We ran RPBE on r2SCAN geometries on zirconium diffusing by the vacancy mechanism in hexagonal Hf (hafnium) (P6₃/mmc) (substitutional on the Hf site, paired with V_Hf) (remark: not checked against measurements) and found that its 3D migration barrier is 0.99 eV, its highest saddle-point energy for solute jumps, relative to the most stable solute–vacancy pair is 0.77 eV and its solute–vacancy binding enthalpy at 0 K (positive when the pair is bound) is 0.04 eV.

When the etch step (*N)2SiF2 + SF4(g) → (*N)SiF3 + *N(SF3) (SF4 breaking the Si-N back bond; once the site has reacted with 1 HF; the site also has a dative bond to *NH2) on NH₂/NH-terminated β-Si₃N₄(0001) (6.0 NH₂/nm², 6.0 NH/nm²) (1.50 nm² surface cell) is calculated with HSE06-D3(BJ)//r2SCAN+rVV10, the calculated initial thin-slab band gap including surface states is 4.39 eV, the E_HOMO − E_vac of the slab before reaction is -5.19 eV, the lowest unoccupied orbital energy of the initial slab on the absolute vacuum scale is -0.80 eV, the calculated thin-slab E_gap incl. surface states after reaction and desorption of any volatile product is 4.17 eV, the highest occupied energy level of the slab relative to vacuum after the reaction step and removal of any gaseous product is -6.01 eV and the vacuum-aligned lowest unoccupied level of the product slab, free of gaseous products is -1.84 eV.

When an O atom (neighbours Zn at 2.01 Å (which has 5 O), Zn at 2.02 Å (4 O), Zn at 2.12 Å (4 O), In at 2.21 Å (5 O)) in a-In–Ga–Zn–O with cation ratio In:Ga:Zn = 5:1:6 (undefected host, quenched structure no. 7, broadening width 1 eV, energies corrected to reproduce the experimental peak in ZnO) is calculated with r2SCAN with half a core hole (remark: such values missed their lab check; a learned potential made the glass), the oxygen K-edge photoabsorption onset (defined by σ reaching 0.25 Mb) is 531.21 eV, the center of mass of the O K-edge XAS spectrum between 528 and 548 eV is 538.44 eV, the energy of the 1st of 2 peaks in the oxygen K-edge X-ray absorption spectrum is 533.7 eV and the O K-edge XAS peak position (peak 2 of 2) is 537.8 eV.

We ran r2SCAN meta-GGA on hexagonal ZnO (zinc oxide) (P6₃mc) (wurtzite-type, uniaxial deformation normal to (0001) without Poisson relaxation) and found that its volume strain εV in tension at ε = 15% is 15.0 % and its volume strain εV in tension at ε = 18% is 18.0 %.

When the reaction OH* + HCOOH → O2CH* + H2O (surface group's replacement) on hydroxylated anatase TiO2(001), with 4.7 terminal OH per nm² (1.28 nm² cell) is calculated with rev-vdW-DF2//r2SCAN+rVV10 (remark: not checked against measurements; a higher saddle may lie on the way; the saddle covers only a later part of the step), the activation barrier relative to the adsorbed state is 0.37 eV, the relative energy of the transition state (zero = separated reactants) is -0.43 eV and the overall activation energy, largest rise from any state to a later one, with desorption included is 0.90 eV.

We ran r2SCAN+rVV10 on rock salt AlN with Be on 16.7% of the cation sites and Ti on 16.7% of the cation sites (stress-free, one quasi-random Al32Be8Ti8N48 cell) and found that its effective coordination number of aluminum is 5.9, its d_mean(Al), bond length is 2.017 angstrom, its effective coordination number of titanium is 5.7, its d_mean(Ti), bond length is 2.035 angstrom, its effective coordination number of beryllium is 3.3 and its d_mean(Be), bond length is 1.792 angstrom.

We ran optB86b-vdW on a ZrSSe (S-Zr-Se from the bottom) on SnS₂ bilayer in AbC CbA stacking (site order bottom to top, uppercase = anion, coherently strained layers) (remark: not checked against measurements; sensitive to the choice of valence shells) and found that its relative energy ΔE (reference: AbC AcB stacking) is 63.76 meV per unit cell and its interlayer separation measured between the facing planes of atoms is 3.545 angstrom.

We ran r2SCAN on HSE06 geometries on the zinc-indium pair (Zn_Ga–In_Ga) in monoclinic gallium oxide (charge 0, spin 1/2, on the Ga site with 4 O at a mean 1.84 Å and the Ga site with 6 O at a mean 2.00 Å, about Cs symmetry, nucleus: O with 2 Ga at 1.80 to 1.88 Å and 1 Zn at 1.88 Å, 2.98 Å from the atom with the most spin, mean of 2 alike) and found that its ¹⁷O quadrupole coupling constant is 6.24 MHz and its atomic spin population (Voronoi partitioning) is 0.038 electrons.

We ran rev-vdW-DF2 on the reaction Ru(dmpd)2* → Ru(dmpd)* + dmpd* on Ru(0001) precovered with 1.3 dmpd per nm² (1.59 nm² cell, dmpd: 2,4-dimethylpentadienyl) (remark: this method missed its lab check on clean surfaces' barriers; the saddle is mainly another motion than the bond's breaking) and found that its barrier height from the adsorbed reactant to the transition state is 1.11 eV.

We ran r2SCAN meta-GGA on the hydrogen-calcium pair (Hᵢ–Ca_Zr) in monoclinic zirconia (charge -1, atom: O with 1 H at 0.99 Å, 2 Zr at 2.11 to 2.25 Å and 1 Ca at 2.31 Å, 1.0 Å from the defect) and found that its ground-state Bader charge of O is -1.37 e and its O Bader charge variation ΔQ with respect to the perfect lattice is -0.07 e.

When an Ir atom (bonded to 5 C, and to 3 Ir of the surface) of intact adsorbed (1,5-cyclooctadiene)(ethylcyclopentadienyl)iridium on bare Ir(111) slab (coverage 0.63 × 10¹⁴ cm⁻²) is calculated with r2SCAN+rVV10 (remark: partly dissociated, with a bond stretched by over 18%), the Ir-C bond length (min) is 2.10 angstrom, the longest Ir-C bond distance is 2.39 angstrom, the shortest bond length Ir-Ir (to the surface) is 2.63 Å, the longest bond length Ir-Ir (to the surface) is 2.89 Å and the Δz above the uppermost heavy atom of the adsorbate-free surface is 2.3 angstrom.

We ran PBEsol on HSE06 geometries on N on O's site next to S on O's site in monoclinic HfO2 (P21/c) (charge 0, spin 1/2, on the O site with 4 Hf at a mean 2.20 Å and the O site with 3 Hf at a mean 2.08 Å, about C1 symmetry, nucleus: S with 5 Hf at 2.43 to 3.07 Å, 1 N at 2.49 Å and 3 O at 2.62 to 2.72 Å, part of the defect, 2.49 Å from the atom with the most spin) (remark: this charge is never the stable one) and found that its CQ(³³S) is -18.6 MHz and its atomic spin population (Voronoi partitioning) is 0.374 electrons.

When the Zn(CH₂)(CH₃) + HCl abstraction channel of the gas-phase Cl + Zn(CH₃)₂ reaction is calculated with transition-state theory with Eckart tunneling on PBE0-D3(BJ)//ωB97X-D3(BJ) (remark: overstated, as the saddle lies below the reactants; the pair may be trapped as a complex), the log₁₀ of the rate coefficient in cm³ molecule⁻¹ s⁻¹ at 100 °C in the high-pressure limit is -9.4, the log₁₀ of the rate coefficient in cm³ molecule⁻¹ s⁻¹ at 200 °C in the high-pressure limit is -9.3, the log₁₀ of the rate coefficient in cm³ molecule⁻¹ s⁻¹ at 300 °C in the high-pressure limit is -9.3 and the log₁₀ of the rate coefficient in cm³ molecule⁻¹ s⁻¹ at 400 °C in the high-pressure limit is -9.3.

We ran CCSD(T)//ωB97X-D3(BJ) on gaseous Y(iPr)Cl2 (name: dichloro(isopropyl)yttrium) (remark: not checked against measurements) and found that its first vertical ionization energy is 8.50 eV, its adiabatic ionization energy (AIE) is 7.68 eV, its vertical electron affinity is 0.87 eV, its AEA is 1.11 eV and its vertical detachment energy of the anion is 1.26 eV.

We ran r2SCAN+rVV10 on the etch step (*O)3Si(OSi(CH3)3) + H2O(g) → (*O)2Si(OH)(OSi(CH3)3) + *OH (H2O breaking the Si-O back bond) on SiO₂ (amorphous) with 2.1 × 10¹⁴ OSiMe3/cm² and 2.1 × 10¹⁴ OH/cm² (reacting Si initially has O nearest neighbors at 1.59, 1.61, 1.65 and 1.65 Å and loses its bond to the one at 1.65 Å, 1.45 nm² cell) (remark: one patch of a glass that a learned potential made; one site of one small amorphous model) and found that its zero-point energy correction to the barrier relative to the adsorbed reactant is 0.00 eV, its transition-state ZPVE relative to that of the separated reactants is 0.07 eV, its ΔZPE_ads (before reaction) is 0.08 eV and its ZPE correction to the reaction energy (separated reactants → product) is 0.08 eV.

When a C atom (in a molecule with no bond to the surface; bonded to O and W; one of 6 alike) of intact adsorbed W(CO)6 on non-crystalline InGaZnO₄ carrying 6.9 OH per nm² of surface (coverage 0.86 × 10¹⁴ cm⁻²) is calculated with r2SCAN on r2SCAN+rVV10 geometries (remark: one small patch, and a learned potential made the glass; the surface is metastable, as it has a lower form), the ground-state Bader charge of C is 0.92 e, the QTAIM charge of C in the presence of the core hole, including the hole's charge is 0.39 e, the screening electrons gained by the adsorbate with the core hole (Bader count, which overstates charge transfer) is 0.05 and the initial-state C 1s CLS range over like atoms (max − min) is 0.13 eV.

When the attack of HF₂⁻ on Si(OH)₃-OTi(OH)₃ (a cluster representing titanium silicate) that breaks the Si–O bond in water (3 extra explicit H2O, [etchant] = 1 M, associative pathway) is calculated with ωB97M-V/C-PCM//B3LYP-D4 (remark: this method missed its lab check; the metal has fewer neighbors than in many solids, so may react far more easily than its film; the metal may hold too few waters; forms with a further bridge, which can be much lower, were left out), the Gibbs free energy of activation ΔG‡ at 25 °C for the greatest climb from the reactants or any previously reached minimum is 35.3 kJ mol⁻¹ and the log10 of the Eyring rate constant per bond (s⁻¹) at 25 °C and 1 M etchant is 6.6.

We ran r2SCAN meta-GGA on an O atom (bonded to 2 In and 1 Ga; 3.70 Å from the defect) at interstitial H (charge +1; as a hydroxyl; nearest metals In at 2.5 Å, Ga at 2.6 Å, In at 2.6 Å, Ga at 2.8 Å and In at 2.8 Å) in amorphous indium gallium oxide with an atomic In:Ga ratio of 2:1 (remark: not checked against measurements; a learned potential made the glass; without the cell's charged background, about 0.2 eV higher per unit of positive charge; with the core hole its sign may differ) and found that its initial-state contribution to the O 1s binding energy shift from the average over O atoms in the defect-free film is 0.06 eV and its initial-state oxygen 1s core-electron binding energy minus that of the same atom without the defect is 0.32 eV.

We ran r2SCAN meta-GGA on interstitial Hf at the 90° Shockley partial in Si (Fd-3m) (Burgers vector 1/6⟨112⟩, line along ⟨110⟩, glide plane (111), core structure: glide set, with the double-period reconstruction, one defect per 15.4 Å of line) (remark: an electronic state is unsure) and found that its shortest interatomic distance from Hf in the bulk crystal (charge state +1) is 2.51 angstrom, its Löwdin atomic charge on Hf in the bulk (q = +1) is 0.06 e and its Hirshfeld μ(Hf), bulk site, charge state +1 is 0.80 Bohr magnetons.

When interstitial chlorine in cubic HfC (hafnium carbide) (Fm3̄m) (ground-state site, Cl source: HCl, by-product: H₂) is calculated with r2SCAN+rVV10 on rescaled r2SCAN geometries (remark: not checked against measurements), the energy of solution ΔE_sol (ZPE not included) is 5.05 eV and the ZPE-corrected solution energy (ZPE from r2SCAN) is 5.06 eV.

When the aqueous cleavage of the Si-O bond of Si(OSiH3)2(O⁻)-OSiH3 (a cluster model of SiO2 in an alkali) by water (helped by H3PO4) (3 extra explicit H2O, [etchant] = 1 M, associative pathway) is calculated with ωB97M-V/C-PCM//B3LYP-D4 (remark: this method missed its lab check), the Gibbs free energy of activation ΔG‡ at 25 °C for the greatest climb from the reactants or any previously reached minimum is 53.1 kJ mol⁻¹ and the log10 of the Eyring rate constant per bond (s⁻¹) at 25 °C and 1 M etchant is 3.5.

We ran RPBE//rev-vdW-DF2 on the reaction Ti(CH3NCH2)(N(CH3)2)* → Ti(N(CH3)2)* + CH3NCH2* on Si/Ti-terminated Ti5Si3(0001) (remark: this method puts whole depositions too far uphill; the program warned about an electronic state) and found that its ΔrE for separately adsorbed species is 0.64 eV.

When WSi₂(s) growth from the gas-phase reactants W(C₆H₆)₂ + 2 SiCl₄ + 4 H₂ with 2 C₆H₆ and 8 HCl as gaseous by-products is calculated with r2SCAN+rVV10//rev-vdW-DF2 (remark: this method missed its lab check, putting depositions too far uphill), the Gibbs reaction energy at 300 °C, all gases at 1 bar each is -0.04 eV.

When the silicon-magnesium pair (Si_Al–Mg_Al) in α-alumina (charge -1, spin 1/2, about C1 symmetry, nucleus: O with 3 Al at 1.79 to 1.92 Å, 2.32 Å from the atom with the most spin) is calculated with HSE06 hybrid DFT (remark: this charge is never the stable one), the ¹⁷O hyperfine coupling (Axx + Ayy + Azz)/3 is -91.1 MHz, the anisotropic ¹⁷O hyperfine coupling constant b (A∥ = a + 2b) is -11.2 MHz, the ¹⁷O quadrupole coupling constant is 2.37 MHz, the EFG asymmetry parameter η is 0.65, the atomic spin population (Voronoi partitioning) is 0.081 electrons and the site-projected net spin of s character (PAW sphere) is 0.010 electrons.

We ran r2SCAN meta-GGA on interstitial Ag near the a-Al₂O₃/a-InGaZn₄O₇ interface (0.1 Å into the amorphous InGaZn4O7 from interface 1, bonded to 4 O at charge +3, bonded to 4 O + 1 Zn at charge +1, Fermi level at the VBM of amorphous InGaZn4O7, against fcc Ag) (remark: one site in one model; not converged with the cell's size; its depth differs with its charge; not checked against measurements) and found that its E_f (q = +3) is 0.35 eV and its E_f (q = +2) is 0.17 eV.

We ran PBEsol on HSE06 geometries on Mn on Ga's site next to interstitial F in wurtzite GaN (P63mc) (charge 0, spin 3/2, about Cs symmetry) and found that its total spin-up minus spin-down population of the F atoms is 0.02 electrons, its total spin-up minus spin-down population of the Ga atoms is 0.11 electrons, its total spin-up minus spin-down population of the Mn atoms is 2.81 electrons and its total spin-up minus spin-down population of the N atoms is 0.07 electrons.

We ran TASK on interstitial H near the interface of SiO2 on the polar faces of 4H-SiC (model 3) (2.0 Å into the amorphous SiO2 from interface 2, the C face, (000-1), of 4H-SiC against SiO2, bonded to 1 C at charge +1, bonded to 1 C at charge -1) (remark: one site in one model; shallow levels aren't counted; includes a wider rearrangement of the stack; its depth differs with its charge) and found that its equilibrium charge state for EF = E_VBM of 4H-SiC is 1 e and its stable charge state at the CBM of 4H-SiC is -1 e.

We ran LC-ωPBE-D3(BJ)/SMD//B3LYP-D4 on the aqueous cleavage of the Si-O bond of Si(OH)2-O in the ring Si(OH)2O(SiH2O) (a cluster model of strained SiO2) by HF2⁻ with NH4⁺ (3 further explicit waters, etchant at 1 mol/L, its parts already together, associative path) (remark: this method missed its lab check) and found that its Gibbs free energy of the reactant complex relative to the separated reactants at 25 °C is 14.8 kJ mol⁻¹, its free energy of TS1 (Si–F formation with H transfer) relative to the isolated reactants at 25 °C is 29.2 kJ mol⁻¹, its Gibbs free energy of the intermediate (adduct) relative to the separated reactants at 25 °C is -22.0 kJ mol⁻¹, its Gibbs free energy of TS2 (Si–O bond cleavage with H transfer) relative to the separated reactants at 25 °C is -17.7 kJ mol⁻¹ and its Gibbs free energy of the product complex relative to the separated reactants at 25 °C is -94.9 kJ mol⁻¹.

We ran HSE06 hybrid DFT on interstitial H near SiO₂ on Si-strained Si₀.₇₅Ge₀.₂₅(110) (1.3 Å into the amorphous SiO2 from interface 1, bonded to 1 O at charge +1, bonded to 1 Si at charge -1, Fermi level at the VBM of Si0.75Ge0.25, against H2 molecules) (remark: one site in one model; its rebonding leaves an atom further out short of a bond; not checked against measurements) and found that its E_f (q = 0) is 1.31 eV and its E_f (q = -1) is 1.57 eV.

When the Cl⁻ + WBr₄⁺ ion-pair channel of gas-phase WClBr₄ under electron impact is calculated with CCSD(T)//ωB97X-D3(BJ) (remark: not checked against measurements; some of this molecule's thresholds have a large triples correction), the thermochemical threshold Eth(0 K) is 6.92 eV.

We ran DD-RSH-CAM + a hydrogenic model with r2SCAN's band mass on a substitutional calcium impurity at the bismuth site in monoclinic BiSbTe₃ (P2/m) (chemically ordered alloy) (remark: an unsure finite-size correction; spin-orbit coupling matters here, and is left out; this method missed its lab check) and found that its acceptor ionization energy (-/0) is 0.00 eV and its E_CBM - E(-/0) is 0.47 eV.

When gaseous VO(OiPr)3 (name: triisopropoxooxovanadium) is calculated with binary-encounter-Bethe (BEB) theory on G0W0 levels//ωB97X-D3(BJ) (remark: not checked against measurements), the total electron impact ionisation cross-section at 10 eV is 0.0199 Å², the total electron impact ionisation cross-section at 12 eV is 0.707 Å², the total electron impact ionisation cross-section at 15 eV is 3.82 Å², the total electron impact ionisation cross-section at 20 eV is 11.7 Å², the total electron impact ionisation cross-section at 30 eV is 23.5 Å² and the total electron impact ionisation cross-section at 50 eV is 33.7 Å².